Computed values

optB88-vdW//rev-vdW-DF2 run on surface reaction WOCl3_ads → WOCl2_ads + Cl_ads on single-crystal W(110) (remark: the same calculation in rev-vdW-DF2 missed its lab check; further bonds break past the saddle) finished: Ea from the adsorbed reactant = 0.27 eV
RPBE//rev-vdW-DF2 run on surface reaction CH2ICHO_ads → CH2ICO_ads + H_ads on single-crystal Ru(0001) (remark: a reactant or product has no intact minimum; further bonds break past the saddle) finished: Ea from the adsorbed reactant = 0.10 eV, transition-state energy relative to the gas-phase reactant = -0.49 eV
optB88-vdW//rev-vdW-DF2 run on breakdown of CH2CO already adsorbed on molybdenum (110) into CH2* and CO* (remark: the same calculation in rev-vdW-DF2 missed its lab check) finished: Ea from the adsorbed reactant = 0.78 eV, transition-state energy relative to the gas-phase reactant = -2.01 eV
RPBE//rev-vdW-DF2 run on the reaction Ni(acac)* → Ni* + acac* on Al/Ni-terminated NiAl(110) precovered with 12.8 Al per nm², 0.94 nm² cell, acac: acetylacetonate (remark: an adsorbed state may be short-lived) finished: Ea from the adsorbed reactant = 0.07 eV
optB88-vdW//rev-vdW-DF2 run on surface reaction CH3O_ads → CH3_ads + O_ads on single-crystal Rh(111) (remark: the same calculation in rev-vdW-DF2 missed its lab check) finished: Ea from the adsorbed reactant = 1.34 eV
optB88-vdW//rev-vdW-DF2 run on F transfer from adsorbed SiF3I to the Si/Ti-terminated C54-TiSi2(131) surface (unit cell with a < b < c) to give SiF2I* and F* (remark: the same calculation in rev-vdW-DF2 missed its lab check; DFT didn't follow the whole path) finished: Ea from the adsorbed reactant = 0.44 eV, transition-state energy relative to the gas-phase reactant = -0.53 eV
RPBE//rev-vdW-DF2 run on breakdown of Ir(CH2CHCH2)(CO) already adsorbed on iridium (211) into Ir(CH2CHCH2)* and CO* finished: Ea from the adsorbed reactant = 0.60 eV
optB88-vdW//rev-vdW-DF2 run on reaction Cu(dmap)* → Cu* + dmap* on Al-terminated θ-CuAl2(001), dmap: 1-dimethylamino-2-propoxide (remark: the same calculation in rev-vdW-DF2 missed its lab check; the saddle has no imaginary mode on a rigid slab; the surface itself rearranges) finished: Ea from the adsorbed reactant = 0.37 eV
r²SCAN+rVV10//rev-vdW-DF2 run on reaction AlH2(iPr-amd)* → AlH(iPr-amd)* + H* on Al/Co-terminated CoAl(110), iPr-amd: N,N'-diisopropylacetamidinate (remark: the same calculation in rev-vdW-DF2 missed its lab check; the slab's lower magnetic state isn't used) finished: Ea from the adsorbed reactant = 0.06 eV, transition-state energy relative to the gas-phase reactant = -4.40 eV
rev-vdW-DF2 run on the reaction TaNBr2* → TaBr2* + N* on N-terminated ε-TaN(10-11) (remark: this method missed its lab check; the saddle has no imaginary mode on a rigid slab) finished: Ea from the adsorbed reactant = 1.62 eV
optB88-vdW//rev-vdW-DF2 run on the reaction SiCl3OH* → SiCl2OH* + Cl* on Si-terminated hexagonal MoSi2(10-11) (remark: the same calculation in rev-vdW-DF2 missed its lab check) finished: Ea from the adsorbed reactant = 1.00 eV, transition-state energy relative to the gas-phase reactant = 0.35 eV
rev-vdW-DF2 run on dissociation of adsorbed Ta(CH3)Cl into adsorbed TaCl and CH3 on the Al-terminated Al3Ta(110) surface (remark: this method missed its lab check; the saddle has no imaginary mode on a rigid slab) finished: Ea from the adsorbed reactant = 0.78 eV
rev-vdW-DF2 run on MoNCl2* → MoCl2* + N* on the Mo/N-terminated β-Mo2N(001) surface (remark: this method missed its lab check; the saddle has no imaginary mode on a rigid slab; an earlier saddle may be higher) finished: Ea from the adsorbed reactant = 1.25 eV
RPBE//rev-vdW-DF2 run on the reaction CH3CO* → CH2CO* + H* on Si-terminated CoSi2(111) finished: Ea from the adsorbed reactant = 1.40 eV
optB88-vdW//rev-vdW-DF2 run on CH3C(CH2)OH* → CH3C(CH)OH* + H* on Ni/Si-terminated NiSi(111) (remark: the same calculation in rev-vdW-DF2 missed its lab check) finished: Ea from the adsorbed reactant = 1.44 eV, transition-state energy relative to the gas-phase reactant = -0.31 eV
optB88-vdW//rev-vdW-DF2 run on breakdown of CHNH2 already adsorbed on nickel (111) into NH2* and CH* (remark: the same calculation in rev-vdW-DF2 missed its lab check) finished: Ea from the adsorbed reactant = 0.81 eV